Simulation summary

Y₄SbBi₃ [P2/c] was studied in DFT-HSE06, where its VRH shear modulus G equals 36.33 GPa, its isotropic Young's modulus in the Voigt–Reuss–Hill (VRH) scheme equals 90.60 GPa and its Poisson's ratio (Voigt–Reuss–Hill average) equals 0.247.
Within MACE-MPA-0 (machine-learned potential), WFePt₂ [I4/mmm] is found to have a VRH shear modulus G of 140.0 GPa, an isotropic Young's modulus in the Voigt–Reuss–Hill (VRH) scheme of 360.6 GPa, a second-order elastic constant C11 of 410.8 GPa, a second-order elastic constant C12 of 238.3 GPa, a second-order elastic constant C13 of 191.8 GPa and a second-order elastic constant C33 of 483.3 GPa.
CoPt₃Cu₂ [Pmm2] was studied in PET-OMat-S (machine-learned potential), where its VRH shear modulus G equals 60.99 GPa, its isotropic Young's modulus in the Voigt–Reuss–Hill (VRH) scheme equals 165.3 GPa, its Poisson's ratio (Voigt–Reuss–Hill average) equals 0.355, its aggregate compressional wave velocity VP equals 4.193 km s⁻¹, its aggregate shear-wave velocity VS equals 1.987 km s⁻¹ and its Debye characteristic temperature from elastic data equals 277.4 K.
Ag2HgSiSe3Te [Cm] was studied in PET-OMAD-S (machine-learned potential), where its VRH shear modulus G equals 14.34 GPa, its isotropic Young's modulus in the Voigt–Reuss–Hill (VRH) scheme equals 38.97 GPa, its Poisson's ratio (Voigt–Reuss–Hill average) equals 0.359, its aggregate compressional wave velocity VP equals 3.197 km s⁻¹, its aggregate shear-wave velocity VS equals 1.500 km s⁻¹ and its Debye characteristic temperature from elastic data equals 168.9 K.
PtAuAg2 [Pmm2] was studied in EAM (force field), where its VRH shear modulus G equals 36.48 GPa, its isotropic Young's modulus in the Voigt–Reuss–Hill (VRH) scheme equals 100.2 GPa, its Poisson's ratio (Voigt–Reuss–Hill average) equals 0.373, its aggregate compressional wave velocity VP equals 3.404 km s⁻¹, its aggregate shear-wave velocity VS equals 1.530 km s⁻¹ and its Debye characteristic temperature from elastic data equals 203.1 K.
Within EAM (force field), CoPtCu [I4mm] is found to have a VRH shear modulus G of 53.93 GPa, an isotropic Young's modulus in the Voigt–Reuss–Hill (VRH) scheme of 146.5 GPa, a second-order elastic constant C11 of 263.5 GPa, a second-order elastic constant C12 of 117.1 GPa, a second-order elastic constant C13 of 153.2 GPa and a second-order elastic constant C33 of 190.2 GPa.
Within MACE-MPA-0 (machine-learned potential), BaFeTeO6 [P312] is found to have a VRH shear modulus G of 33.94 GPa, an isotropic Young's modulus in the Voigt–Reuss–Hill (VRH) scheme of 86.72 GPa, a second-order elastic constant C11 of 134.9 GPa, a second-order elastic constant C12 of 50.47 GPa, a second-order elastic constant C13 of 28.71 GPa and a second-order elastic constant C33 of 107.7 GPa.
Within PET-OMat-S (machine-learned potential), YNbN₂ [P6₃/mmc] is found to have a VRH shear modulus G of 152.4 GPa, an isotropic Young's modulus in the Voigt–Reuss–Hill (VRH) scheme of 369.9 GPa, a second-order elastic constant C11 of 408.0 GPa, a second-order elastic constant C12 of 112.9 GPa, a second-order elastic constant C13 of 117.4 GPa and a second-order elastic constant C33 of 426.8 GPa.
Within SevenNet-l3i5 (machine-learned potential), Na2In2AsP [P-1] is found to have a VRH shear modulus G of 10.69 GPa, an isotropic Young's modulus in the Voigt–Reuss–Hill (VRH) scheme of 27.94 GPa, a highest Γ-point phonon frequency of the simulation cell of 236.2 cm-1, an E_mix (ref. NaInP and NaInAs, both C2/m) of -3.023 meV per atom, a Poisson's ratio (Voigt–Reuss–Hill average) of 0.307 and an aggregate compressional wave velocity VP of 3.140 km s⁻¹.
SnPb₅SeTe₃S₂ [Pm] was studied in PET-OMat-S (machine-learned potential), where its VRH shear modulus G equals 13.34 GPa, its isotropic Young's modulus in the Voigt–Reuss–Hill (VRH) scheme equals 34.35 GPa, its highest Γ-point phonon frequency of the simulation cell equals 191.8 cm-1, its E_mix (ref. SnPb₅SeTe₅ and SnPb₅SeS₅, both Pm) equals 29.20 meV per atom, its Poisson's ratio (Voigt–Reuss–Hill average) equals 0.288 and its aggregate compressional wave velocity VP equals 2.519 km s⁻¹.
Within PET-OMat-S (machine-learned potential), Ca₃Hf₂TaN₆ [C2/m] is found to have a VRH shear modulus G of 132.9 GPa, an isotropic Young's modulus in the Voigt–Reuss–Hill (VRH) scheme of 318.4 GPa, a Poisson's ratio (Voigt–Reuss–Hill average) of 0.198, an aggregate compressional wave velocity VP of 6.630 km s⁻¹, an aggregate shear-wave velocity VS of 4.068 km s⁻¹ and a Debye characteristic temperature from elastic data of 571.6 K.